Computed values

[HSE06@PBE] Li2Sr2CTe in Pmn21, +1.6% uniaxial strain along [100]: theoretical band gap Eg = 1.24 eV